DFT results

α-cristobalite SiO2(101) with 4.9 single silanols per nm², band of the Si-O stretch of OH bonded to Si (mixed with the motion of the slab's own bonds; one mode per cell) at the reacting site before the step O-SiH3* + H2O → O-SiH2(OH)* + H2 (earlier: SiH3(NiPr2) binds at O-H and loses NiPr2 as HNiPr2), 1.6 nm² cell by r2SCAN+rVV10 => contribution of the assigned motion to the band 68 %